Relaxed structures from a DFT study of Te on P's site at the In core of the 30° Shockley partial in InP (F-43m)

They can include metastable forms and reference structures, such as a clean host or a free molecule. Learned potentials proposed many of the starting structures, and made any amorphous part.

The defect in the dipole's cell (In288P287Te, charge +1), relaxed in r2SCAN:
576
Lattice="22.3452 -20.4671 0.9988 21.172 20.4671 -0.9253 0 0 16.707" pbc="T T T"
P 13.006 9.782 -0.406
In 27.546 7.22 -0.255
P 27.512 9.775 -0.256
In 15.439 10.608 -0.273
In 29.904 10.648 -0.338
P 17.896 6.384 -0.23
P 25.141 6.373 -0.197
In 20.314 7.225 -0.194
P 20.285 9.781 -0.209
In 22.698 10.627 -0.204
P 15.477 13.17 -0.238
P 22.699 13.184 -0.164
In 17.896 14.035 -0.171
In 25.105 14.035 -0.198
In 25.214 3.819 -0.137
P 17.963 16.598 -0.078
P 25.13 16.59 -0.113
In 20.393 17.464 -0.055
In 15.858 0.441 0.033
In 22.934 0.414 0.021
P 13.521 -0.48 0.14
In 27.989 -2.981 0.234
In 13.547 -3.034 0.294
P 30.528 -7.23 0.39
P 32.974 -3.744 0.368
In 11.175 -6.565 0.487
In 32.947 -6.331 0.482
P 11.225 -4.05 0.496
P 8.735 -7.279 0.623
In 6.347 -3.005 0.74
In 35.412 -2.944 0.843
P 6.396 -0.442 0.874
In 4.064 0.471 0.996
P 42.995 -0.447 1.111
In 40.619 0.428 1.198
P 4.41 3.005 1.248
P 35.618 -0.407 1.338
In 6.863 3.834 1.307
P 6.923 6.39 1.422
P 9.977 -0.637 1.632
In 35.917 3.936 1.564
P 35.968 6.473 1.573
In 9.361 7.204 1.617
P 11.893 2.92 1.717
P 33.522 3.145 1.698
In 31.139 7.3 1.712
P 31.127 9.842 1.735
In 11.795 10.667 1.662
In 14.303 3.823 1.842
P 14.246 6.379 1.762
P 28.76 6.39 1.829
P 16.659 9.776 1.825
In 26.31 10.626 1.839
P 19.183 2.973 1.95
In 28.818 3.831 1.893
P 21.524 6.376 1.901
In 16.671 7.219 1.85
In 23.935 7.222 1.892
P 23.903 9.779 1.881
In 19.076 10.628 1.879
P 19.095 13.188 1.919
P 26.305 13.182 1.876
In 21.51 14.041 1.936
P 31.269 -0.447 1.974
P 26.423 2.97 1.956
In 21.595 3.821 1.966
P 21.568 16.599 2.03
In 23.98 17.467 2.002
P 24.168 -0.442 2.107
In 12.245 0.41 2.143
In 19.344 0.425 2.131
In 26.564 0.417 2.072
P 16.944 -0.427 2.183
P 19.542 -17.477 2.309
In 21.95 -16.611 2.258
P 22.011 -14.055 2.339
In 24.428 -13.206 2.344
In 21.994 -6.389 2.34
P 21.926 -3.836 2.262
In 17.1 -2.98 2.298
In 24.338 -2.992 2.269
In 17.206 -13.175 2.408
P 17.203 -10.625 2.431
P 24.447 -10.648 2.373
In 19.613 -9.785 2.379
In 26.867 -9.805 2.417
P 19.583 -7.232 2.359
P 26.856 -7.246 2.384
In 14.75 -6.401 2.449
P 14.707 -3.845 2.409
P 29.231 -3.838 2.353
In 31.646 -2.947 2.392
In 33.499 0.686 2.353
In 29.277 -6.396 2.459
In 9.962 -3.101 2.479
P 31.728 -10.687 2.56
In 12.373 -9.814 2.569
P 12.355 -7.265 2.611
P 34.164 -7.222 2.596
In 7.531 -6.434 2.719
In 36.598 -6.408 2.826
P 7.559 -3.883 2.778
In 7.829 0.431 2.803
P 36.664 -3.845 2.909
In 39.11 -3.006 3.018
P 2.988 -0.441 3.107
P 39.375 -0.455 3.244
In 0.606 0.438 3.174
In 36.986 0.378 3.4
P 8.137 2.931 3.378
P 37.103 2.964 3.586
In 10.595 3.724 3.745
P 10.586 6.308 3.727
In 34.766 7.291 3.679
In 32.372 3.998 3.816
P 32.341 6.524 3.801
In 13.002 7.209 3.832
P 13.007 9.783 3.769
In 29.921 10.664 3.835
P 17.891 6.367 3.948
In 27.552 7.239 3.918
P 27.522 9.794 3.919
In 15.432 10.629 3.898
P 15.459 13.195 3.923
P 15.526 2.968 3.967
P 30.033 2.97 3.964
In 17.954 3.811 4.024
In 25.213 3.824 4.037
P 25.149 6.38 3.978
In 20.308 7.219 3.984
P 20.288 9.778 3.967
In 22.702 10.63 3.974
P 22.718 13.19 4.012
In 17.884 14.038 4.008
In 25.126 14.05 3.979
In 30.115 0.391 4.1
P 22.812 2.971 4.061
P 17.948 16.598 4.11
P 25.192 16.612 4.061
In 20.371 17.463 4.126
P 27.728 -0.451 4.193
P 20.578 -0.438 4.205
In 15.658 0.424 4.234
In 22.97 0.42 4.187
P 23.139 -17.472 4.343
In 25.56 -16.608 4.345
In 20.717 -2.988 4.345
In 18.324 -16.62 4.405
P 25.632 -14.053 4.436
In 20.801 -13.203 4.433
P 23.207 -7.241 4.435
P 18.316 -3.838 4.38
P 25.561 -3.846 4.375
In 27.978 -2.994 4.415
P 13.219 -0.435 4.369
P 18.392 -14.06 4.478
In 28.057 -13.208 4.502
P 20.814 -10.645 4.464
P 28.092 -10.646 4.517
In 16.001 -9.79 4.531
In 23.228 -9.798 4.457
P 15.974 -7.241 4.521
In 18.377 -6.39 4.45
In 25.626 -6.402 4.461
P 32.988 -3.733 4.534
In 13.474 -2.985 4.476
P 13.599 -10.639 4.629
In 30.519 -9.799 4.628
P 30.532 -7.224 4.565
In 11.111 -6.355 4.672
In 32.95 -6.319 4.654
P 11.056 -3.765 4.69
P 8.73 -7.252 4.799
In 6.436 -2.998 4.908
In 35.453 -2.983 5.009
P 6.748 -0.44 4.998
In 4.307 0.429 5.139
In 33.583 0.664 5.148
P 42.89 -0.444 5.295
In 40.504 0.43 5.377
P 4.451 2.983 5.415
P 35.82 -0.482 5.496
In 6.889 3.818 5.464
P 6.935 6.38 5.584
In 35.95 3.91 5.685
P 35.977 6.455 5.746
In 9.366 7.204 5.785
In 11.795 10.667 5.835
P 11.841 2.885 5.924
P 33.565 3.113 5.87
P 14.231 6.356 5.942
In 31.132 7.306 5.905
P 31.124 9.848 5.915
In 14.273 3.791 6.03
In 28.808 3.835 6.03
P 28.753 6.393 6.001
In 16.659 7.207 6.021
P 16.654 9.767 5.988
In 26.309 10.621 6.017
P 19.19 2.973 6.125
P 26.415 2.971 6.129
In 21.6 3.821 6.141
P 21.526 6.375 6.077
In 23.936 7.221 6.066
P 23.902 9.776 6.059
In 19.073 10.621 6.052
P 19.098 13.182 6.087
P 26.298 13.175 6.06
In 21.513 14.04 6.105
P 31.461 -0.383 6.176
P 21.578 16.599 6.191
In 23.988 17.477 6.158
P 16.965 -0.437 6.279
P 24.145 -0.445 6.298
In 19.359 0.424 6.265
In 26.533 0.417 6.266
In 21.93 -16.611 6.433
P 21.922 -3.839 6.447
In 24.333 -2.995 6.448
P 19.52 -17.479 6.48
P 22.003 -14.054 6.515
In 24.418 -13.197 6.521
P 24.447 -10.64 6.548
P 19.58 -7.234 6.543
In 21.992 -6.393 6.52
P 14.708 -3.854 6.535
P 29.255 -3.817 6.525
In 17.099 -2.987 6.455
In 17.208 -13.18 6.578
P 17.203 -10.629 6.614
In 19.612 -9.788 6.558
In 26.869 -9.798 6.596
P 26.864 -7.237 6.56
In 14.755 -6.407 6.607
In 29.287 -6.381 6.632
In 31.673 -2.908 6.555
In 12.103 0.402 6.564
P 31.729 -10.688 6.733
In 12.368 -9.812 6.707
P 12.356 -7.267 6.701
P 34.161 -7.224 6.77
In 7.525 -6.448 6.908
In 9.926 -3.101 6.919
In 36.595 -6.414 7.008
P 7.526 -3.902 7
P 36.653 -3.853 7.111
In 39.091 -2.994 7.201
P 3.018 -0.429 7.189
In 7.684 0.447 7.233
In 0.628 0.439 7.274
P 39.312 -0.44 7.465
In 36.924 0.467 7.578
P 8.092 2.965 7.581
P 9.933 -0.628 7.745
P 37.104 3.016 7.764
In 34.755 7.298 7.84
In 10.562 3.742 7.942
P 10.576 6.32 7.905
P 13.007 9.781 7.942
In 32.354 3.917 7.952
P 32.349 6.467 7.964
In 12.997 7.208 8.007
In 29.903 10.649 8.014
P 15.555 2.974 8.14
P 29.995 3.003 8.129
P 17.895 6.384 8.123
In 27.545 7.22 8.098
P 20.285 9.781 8.145
P 27.511 9.776 8.098
In 15.439 10.608 8.068
P 15.479 13.169 8.082
In 30.165 0.455 8.2
P 22.809 2.967 8.242
In 17.968 3.833 8.195
In 25.214 3.82 8.216
P 25.14 6.374 8.157
In 20.313 7.225 8.16
In 22.698 10.627 8.151
P 22.699 13.184 8.192
In 17.897 14.034 8.177
In 25.105 14.035 8.157
P 25.13 16.591 8.242
P 27.777 -0.436 8.339
P 17.97 16.596 8.269
In 20.397 17.465 8.295
P 20.529 -0.434 8.39
In 15.858 0.441 8.386
In 22.931 0.414 8.371
P 23.145 -17.473 8.503
In 25.568 -16.612 8.501
P 25.571 -3.84 8.549
In 20.699 -2.985 8.522
P 13.521 -0.479 8.493
In 18.338 -16.61 8.583
P 25.634 -14.056 8.6
In 20.804 -13.2 8.611
P 20.819 -10.644 8.641
In 23.232 -9.796 8.636
P 23.213 -7.24 8.611
In 18.362 -6.387 8.628
In 25.63 -6.396 8.635
P 18.292 -3.831 8.559
In 13.547 -3.034 8.648
In 27.986 -2.981 8.58
P 18.395 -14.053 8.655
In 28.063 -13.223 8.668
P 28.091 -10.658 8.69
In 15.984 -9.787 8.705
P 15.953 -7.233 8.701
P 30.526 -7.233 8.741
P 32.971 -3.751 8.707
P 13.572 -10.617 8.802
In 30.517 -9.808 8.802
In 11.174 -6.564 8.842
In 32.945 -6.336 8.829
P 11.225 -4.049 8.851
P 8.735 -7.278 8.976
In 6.347 -3.005 9.095
In 35.406 -2.948 9.173
P 6.396 -0.442 9.229
In 4.064 0.47 9.351
P 42.989 -0.445 9.451
In 40.608 0.427 9.503
P 35.591 -0.397 9.592
P 4.409 3.004 9.602
In 6.862 3.832 9.661
P 6.922 6.387 9.775
In 35.92 3.922 9.855
P 35.968 6.462 9.912
P 9.977 -0.637 9.988
P 33.521 3.149 10.044
In 9.36 7.198 9.969
In 11.794 10.654 10.012
P 11.893 2.92 10.071
P 14.245 6.38 10.114
In 31.137 7.3 10.054
P 31.127 9.842 10.086
In 14.303 3.823 10.196
In 28.82 3.829 10.24
P 28.76 6.388 10.181
In 16.671 7.22 10.202
In 23.934 7.223 10.246
P 16.656 9.779 10.172
P 23.903 9.779 10.236
In 19.075 10.628 10.232
In 26.31 10.627 10.193
P 26.304 13.183 10.23
P 31.257 -0.457 10.323
P 19.182 2.974 10.304
P 26.423 2.971 10.308
In 21.594 3.821 10.319
P 21.523 6.376 10.255
P 19.092 13.189 10.272
In 21.508 14.042 10.29
In 26.556 0.417 10.412
P 21.566 16.602 10.385
In 23.979 17.468 10.356
P 16.944 -0.427 10.537
P 24.163 -0.444 10.457
In 12.246 0.41 10.497
In 19.344 0.425 10.485
P 19.539 -17.481 10.65
In 21.947 -16.614 10.604
P 21.925 -3.838 10.615
In 24.337 -2.993 10.62
In 33.493 0.679 10.644
P 22.008 -14.058 10.69
In 17.204 -13.179 10.749
In 24.425 -13.209 10.695
P 24.443 -10.651 10.725
In 19.611 -9.788 10.729
P 26.85 -7.251 10.736
P 19.582 -7.234 10.711
In 21.993 -6.391 10.692
P 29.219 -3.845 10.704
In 17.1 -2.98 10.652
In 31.631 -2.961 10.714
P 17.202 -10.629 10.781
In 26.864 -9.81 10.769
In 14.751 -6.401 10.803
In 29.27 -6.405 10.806
P 14.707 -3.845 10.763
In 9.962 -3.101 10.834
P 31.725 -10.693 10.912
In 12.373 -9.814 10.925
P 34.16 -7.235 10.946
P 12.355 -7.265 10.966
In 7.531 -6.433 11.073
P 7.559 -3.883 11.132
In 36.606 -6.454 11.153
P 36.682 -3.887 11.214
In 7.828 0.43 11.158
In 39.121 -3.02 11.367
P 2.978 -0.439 11.459
In 0.593 0.438 11.521
In 37.087 0.463 11.481
P 39.417 -0.467 11.58
P 8.136 2.929 11.733
P 37.109 2.994 11.906
In 34.774 7.278 12.025
In 10.594 3.722 12.099
P 10.585 6.306 12.081
P 32.339 6.538 12.149
P 13.006 9.779 12.123
In 32.365 4.019 12.153
In 13.002 7.205 12.185
In 29.921 10.663 12.187
P 15.526 2.969 12.321
P 30.035 2.966 12.315
P 17.889 6.371 12.302
P 25.15 6.379 12.331
In 20.307 7.22 12.338
In 27.552 7.239 12.27
P 20.286 9.779 12.321
P 27.523 9.794 12.273
In 15.433 10.621 12.251
In 22.7 10.631 12.328
P 15.456 13.187 12.275
In 25.125 14.05 12.333
In 30.074 0.382 12.435
P 22.812 2.97 12.415
In 17.953 3.814 12.378
In 25.213 3.823 12.389
P 22.715 13.191 12.366
In 17.881 14.034 12.362
P 25.191 16.613 12.416
P 27.7 -0.46 12.541
In 22.97 0.419 12.539
P 17.945 16.599 12.467
In 20.369 17.467 12.481
P 20.578 -0.438 12.558
In 15.659 0.424 12.588
P 23.133 -17.472 12.693
In 18.34 -16.604 12.742
In 25.555 -16.612 12.697
P 18.316 -3.839 12.733
P 25.557 -3.85 12.729
In 20.717 -2.989 12.698
P 13.22 -0.435 12.723
P 25.627 -14.057 12.789
P 18.393 -14.049 12.826
In 20.805 -13.2 12.784
P 20.813 -10.643 12.817
In 23.228 -9.798 12.811
P 23.205 -7.242 12.789
In 18.377 -6.392 12.803
In 25.623 -6.405 12.815
In 13.475 -2.986 12.83
In 27.974 -3 12.77
In 28.052 -13.216 12.855
P 28.083 -10.655 12.87
In 16.001 -9.792 12.881
P 15.974 -7.243 12.874
P 30.507 -7.248 12.919
P 32.926 -3.789 12.885
P 13.602 -10.649 12.98
In 30.51 -9.819 12.982
In 11.112 -6.356 13.027
In 32.924 -6.378 13.007
P 11.057 -3.766 13.044
P 8.73 -7.252 13.152
In 35.41 -3.295 13.324
In 6.435 -2.998 13.262
P 6.741 -0.439 13.352
In 33.409 0.754 13.437
In 4.299 0.429 13.492
P 42.878 -0.438 13.649
In 40.499 0.457 13.734
P 4.447 2.982 13.768
In 6.886 3.815 13.818
Te 35.895 -0.519 13.888
P 6.933 6.377 13.938
In 35.951 3.888 14.031
P 35.982 6.438 14.097
In 9.364 7.198 14.14
P 33.549 3.155 14.23
In 11.793 10.655 14.193
P 11.841 2.886 14.278
P 14.23 6.356 14.297
In 31.131 7.308 14.26
P 16.651 9.771 14.347
P 31.125 9.849 14.269
In 14.274 3.792 14.384
In 28.808 3.834 14.382
P 21.526 6.375 14.43
P 28.754 6.392 14.353
In 16.658 7.209 14.377
In 23.936 7.22 14.419
P 23.902 9.776 14.412
In 19.072 10.622 14.407
In 26.309 10.621 14.37
P 19.095 13.183 14.443
P 26.298 13.175 14.413
P 31.407 -0.4 14.529
P 19.19 2.973 14.478
P 26.415 2.971 14.482
In 21.6 3.82 14.495
In 21.511 14.041 14.458
P 21.575 16.602 14.546
In 23.986 17.478 14.512
P 16.966 -0.437 14.633
In 19.36 0.424 14.619
In 26.527 0.418 14.626
P 24.141 -0.447 14.653
P 19.512 -17.459 14.833
In 21.933 -16.607 14.786
P 21.922 -3.839 14.801
In 17.1 -2.988 14.808
In 24.333 -2.996 14.804
P 22.003 -14.051 14.869
In 17.21 -13.18 14.93
In 24.419 -13.197 14.874
P 24.445 -10.64 14.902
In 19.612 -9.788 14.911
P 19.579 -7.234 14.897
P 26.861 -7.239 14.915
In 21.991 -6.393 14.874
P 14.708 -3.855 14.889
P 29.251 -3.821 14.882
In 31.672 -2.921 14.932
In 12.103 0.402 14.917
P 17.202 -10.63 14.967
In 26.868 -9.799 14.951
In 14.756 -6.409 14.96
In 29.282 -6.385 14.992
P 31.726 -10.694 15.089
In 12.372 -9.818 15.059
P 12.358 -7.272 15.054
P 34.157 -7.235 15.129
In 7.525 -6.449 15.261
In 9.926 -3.101 15.272
In 36.603 -6.461 15.384
P 7.527 -3.902 15.353
P 36.647 -3.896 15.484
P 3.01 -0.427 15.544
In 39.083 -3.006 15.559
In 0.618 0.441 15.632
In 7.683 0.447 15.585
P 39.354 -0.446 15.842
P 8.092 2.965 15.935
P 9.933 -0.628 16.096
In 37.075 0.586 16.247
P 37.119 3.104 16.152
In 34.76 7.288 16.196
In 10.562 3.742 16.296
In 32.345 3.93 16.332
P 10.575 6.32 16.261
P 32.348 6.476 16.322
In 12.997 7.209 16.363
P 15.555 2.974 16.494
P 29.991 3.005 16.484
In 17.968 3.833 16.548
In 30.154 0.46 16.575
P 22.81 2.967 16.595
P 20.531 -0.434 16.744
P 27.771 -0.436 16.698
P 23.141 -17.471 16.858
In 25.566 -16.612 16.855
P 18.292 -3.832 16.912
P 25.573 -3.838 16.904
In 20.699 -2.985 16.876
In 18.369 -16.574 16.952
P 25.634 -14.055 16.954
P 18.404 -14.026 17.014
In 20.815 -13.187 16.967
In 28.063 -13.222 17.022
P 28.092 -10.656 17.044
P 20.823 -10.634 16.996
In 23.236 -9.791 16.991
P 23.215 -7.236 16.966
In 18.362 -6.387 16.982
In 25.631 -6.394 16.991
In 15.985 -9.788 17.06
P 15.954 -7.234 17.055
P 13.575 -10.624 17.154
In 30.517 -9.806 17.157
